Computed values

Mg2Zn2SeTe3 (Pm, no. 6), Bi at the Se position, sublattice concentration 1/4 / r2SCAN+D3(BJ) / substitution energy E_sub: 2.59 eV
(100) InAl2As2Sb surface (I-4m2, no. 119), 4.2 Å thick layer / r²SCAN / ionization potential (IP): 5.32 eV
Sr2FeNbO6 (strontium iron niobate) (Fm-3m, no. 225), Cd at the Fe position, sublattice concentration 1/4 / r²SCAN / unit-cell edge length a: 8.024 Å / mean dopant–neighbour distance over the 6 closest atoms: 2.120 Å / relative change in mean atomic volume: 2.640 %
(100) CaScTaIr2 surface (I-4m2, no. 119), 8.7 Å thick layer / MS-B86bl / work function Φ: 3.31 eV